[r2SCAN] rhombohedral AlLaO3 (space group R-3c), defect pair of a hafnium dopant on an aluminum site and a nitrogen dopant on an oxygen site: transition level above valence band (+2/0) = 0.57 eV